Simulation summary

Compound, Case, Functional, Remark, Result
a free-standing (101) film of 3 cation layers cut from tetragonal (P42/nmc) HfO2, "indexed on a 3.6 × 3.6 × 5.2 Å cell, bare", r2SCAN+rVV10, this method missed its lab check, "deviation of the cation interplanar spacing d_1,2 from its bulk value (planes indexed from the surface, averaged over the two film surfaces) -2.0 %"
"c-ZrO2 (100) slab in vacuum (Fm-3m, 2 cation layers)", "bare slab, symmetry preserved", r2SCAN+rVV10, this method missed its lab check; keeps its phase only while its symmetry is held, "deviation of the cation interplanar spacing d_1,2 from its bulk value (planes indexed from the surface, averaged over the two film surfaces) 0.6 %"
a free-standing (001) film of 6 cation layers cut from polar orthorhombic (Pca21) Hf0.5Zr0.5O2, "polar axis c, Hf and Zr in alternate planes, at -1.5% biaxial strain, bare, faces named by its polarization as cut", r2SCAN+rVV10, "this method missed its lab check; the film left that phase as it relaxed, and what it became depends on the search", bulk-referenced out-of-plane strain between cation planes 1 and 2 (labeled from the face with positive bound polarization charge) 4.7 %; bulk-referenced out-of-plane strain between cation planes 2 and 3 (labeled from the face with positive bound polarization charge) 4.9 %; bulk-referenced out-of-plane strain between cation planes 3 and 4 (labeled from the face with positive bound polarization charge) 4.2 %; bulk-referenced out-of-plane strain between cation planes 4 and 5 (labeled from the face with positive bound polarization charge) 4.9 %; bulk-referenced out-of-plane strain between cation planes 5 and 6 (labeled from the face with positive bound polarization charge) 4.7 %